We ran DFT (LDA) on ZnSbAs₂ in #8 and found that its average DOS within approximately ±0.2 eV of the Fermi level is 0.377 states/eV per atom, its direction-averaged Drude plasma frequency is 5.790 eV and its (ρλ)_avg over directions is 13.40 10⁻¹⁶ Ω m².
When ZrTiPd in #129 is calculated with PBEsol+SOC, the average DOS within approximately ±0.2 eV of the Fermi level is 0.879 states/eV per atom.
We ran DFT-PBEsol on FePbF₆ in #225 and found that its average DOS within approximately ±0.2 eV of the Fermi level is 0.243 states/eV per atom, its spin polarization near the Fermi level is 100 %, its isotropic shear modulus μ (Hill approximation) is 22.28 GPa, its VRH-averaged elastic modulus E is 58.83 GPa, its maximum site-projected spin moment is 3.354 μ_B and its Poisson's ratio (Voigt–Reuss–Hill average) is 0.320.
We ran MS-B86bl on Sc3As2S in Immm (at 10 GPa) and found that its average DOS within approximately ±0.2 eV of the Fermi level is 0.256 states/eV per atom.
When GaAl₃N₂Sb₂ in #35 is calculated with DFT-r2SCAN, the average DOS within approximately ±0.2 eV of the Fermi level is 0.201 states/eV per atom.
When HfPtSe₃Te in #156 ((0001) plane strained biaxially by +1.5%) is calculated with LDA (VWN), the average DOS within approximately ±0.2 eV of the Fermi level is 0.165 states/eV per atom.
When La2AgIn3 in P3m1 is calculated with WC, the average DOS within approximately ±0.2 eV of the Fermi level is 0.257 states/eV per atom.
We ran HISS+SOC on Sc₃Zr in #25 and found that its average DOS within approximately ±0.2 eV of the Fermi level is 1.203 states/eV per atom and its avg. Fermi velocity v_F is 2.618 10⁵ m/s.
We ran DFT (LDA) on TaCuZn₂ in #123 and found that its average DOS within approximately ±0.2 eV of the Fermi level is 0.362 states/eV per atom and its avg. Fermi velocity v_F is 6.921 10⁵ m/s.
When TiRu₆Rh in #225 is calculated with DFT-r2SCAN, the average DOS within approximately ±0.2 eV of the Fermi level is 0.968 states/eV per atom.
When La2BiO2 in I4/mmm (+1.6% biaxial strain in the (001) plane, other dimensions held) is calculated with v2-sregTM, the average DOS within approximately ±0.2 eV of the Fermi level is 0.167 states/eV per atom.
We ran DFT-PBEsol on Ti₃TaAl₂C₂ in #156 (at the lattice parameters of Ti₃TaIn₂C₂) and found that its average DOS within approximately ±0.2 eV of the Fermi level is 0.391 states/eV per atom.
We ran DFT-HSE06 on LaHgSbO in #129 (at the lattice parameters of LaHgAsO) and found that its average DOS within approximately ±0.2 eV of the Fermi level is 0.019 states/eV per atom.
We ran MVS on CaPd₂Sn in #166 (uniaxial strain ∥ [1-100]: +1.5%) and found that its average DOS within approximately ±0.2 eV of the Fermi level is 0.480 states/eV per atom and its avg. Fermi velocity v_F is 7.400 10⁵ m/s.
When ZrCu₃S₄ in #215 is calculated with optB88-vdW (remark: doubtful: the average over energy may be far from the value at the Fermi level itself, and can even change the other way), the average DOS within approximately ±0.2 eV of the Fermi level is 1.038 states/eV per atom.
We ran DFT-PBEsol on titanium monoselenide in #194 (uniaxial strain ∥ [0001]: +1%) and found that its average DOS within approximately ±0.2 eV of the Fermi level is 0.531 states/eV per atom, its avg. Fermi velocity v_F is 2.494 10⁵ m/s, its E(ε) − E(0) is 0.865 meV atom⁻¹ and its tension-positive uniaxial stress is 2.028 GPa.
When ordered Sr₁.₅Ca₀.₅Li in #123 (at the lattice parameters of Sr₃CaZn₂) is calculated with DFT-PBEsol, the average DOS within approximately ±0.2 eV of the Fermi level is 1.063 states/eV per atom, the direction-averaged Drude plasma frequency is 3.272 eV, the ω_p (basal plane) is 3.360 eV, the unscreened plasma frequency along c is 3.088 eV, the (ρλ)_avg over directions is 17.73 10⁻¹⁶ Ω m² and the product of resistivity and electron mean free path in the ab plane is 17.07 10⁻¹⁶ Ω m².
When Cr₂Tl in #139 is calculated with DFT-HSE06, the average DOS within approximately ±0.2 eV of the Fermi level is 0.488 states/eV per atom and the avg. Fermi velocity v_F is 5.356 10⁵ m/s.
We ran HISS on Rh₂PtCuAl₄ in #166 and found that its average DOS within approximately ±0.2 eV of the Fermi level is 0.145 states/eV per atom, its isotropic shear modulus μ (Hill approximation) is 80.65 GPa, its VRH-averaged elastic modulus E is 212.9 GPa, its elastic constant C11 is 337.9 GPa, its elastic constant C12 is 137.8 GPa and its elastic constant C13 is 117.7 GPa.
We ran DFT-HSE06 on Nb₂AlC in #166 and found that its average DOS within approximately ±0.2 eV of the Fermi level is 0.441 states/eV per atom and its avg. Fermi velocity v_F is 5.026 10⁵ m/s.
When Nb₃Pd₂ in #139 is calculated with r²SCAN+rVV10, the average DOS within approximately ±0.2 eV of the Fermi level is 0.719 states/eV per atom.
We ran rSCAN on TaW3Mo4 in Pmmm and found that its average DOS within approximately ±0.2 eV of the Fermi level is 0.495 states/eV per atom.
When Ca₂Cu₃Sb in #166 (at the lattice parameters of Ca₂Pd₃Sb) is calculated with PBEsol+SOC, the average DOS within approximately ±0.2 eV of the Fermi level is 0.517 states/eV per atom.
When YFe₂GeSi in #107 is calculated with HSE12s (remark: doubtful: the cell isn't fully relaxed), the average DOS within approximately ±0.2 eV of the Fermi level is 0.471 states/eV per atom, the spin polarization near the Fermi level is -56.01 % and the maximum site-projected spin moment is 3.257 μ_B.
We ran PBEsol+SOC on HfCu₄Zn in #216 and found that its average DOS within approximately ±0.2 eV of the Fermi level is 0.195 states/eV per atom.
We ran HISS+SOC on WTi₃N₄ in #156 and found that its average DOS within approximately ±0.2 eV of the Fermi level is 0.374 states/eV per atom.
When InAl₂AsBi₂ in #156 is calculated with MS1, the average DOS within approximately ±0.2 eV of the Fermi level is 0.058 states/eV per atom.
When AuPd₂In₃ in #123 is calculated with DFT-PBEsol, the average DOS within approximately ±0.2 eV of the Fermi level is 0.307 states/eV per atom, the direction-averaged Drude plasma frequency is 6.915 eV, the ω_p (basal plane) is 7.228 eV, the unscreened plasma frequency along c is 6.243 eV, the (ρλ)_avg over directions is 11.60 10⁻¹⁶ Ω m² and the product of resistivity and electron mean free path in the ab plane is 10.87 10⁻¹⁶ Ω m².
We ran optB86b-vdW on LaYAuGe in #38 and found that its average DOS within approximately ±0.2 eV of the Fermi level is 0.692 states/eV per atom and its avg. Fermi velocity v_F is 2.779 10⁵ m/s.
When LaPdPt₄ in #65 is calculated with DFT-HSE06, the average DOS within approximately ±0.2 eV of the Fermi level is 0.525 states/eV per atom.
When ScGeSbTe₄ in #160 is calculated with rVV10, the average DOS within approximately ±0.2 eV of the Fermi level is 0.094 states/eV per atom, the isotropic shear modulus μ (Hill approximation) is 21.02 GPa, the VRH-averaged elastic modulus E is 52.56 GPa, the elastic constant C11 is 70.48 GPa, the elastic constant C12 is 21.40 GPa and the elastic constant C13 is 22.99 GPa.
When Ta4Cr3 in P6/mmm (+2.4% uniaxial strain along [0001]) is calculated with BEEF-vdW, the average DOS within approximately ±0.2 eV of the Fermi level is 0.827 states/eV per atom, the E(ε) − E(0) is 8.503 meV atom⁻¹ and the tension-positive uniaxial stress is 7.305 GPa.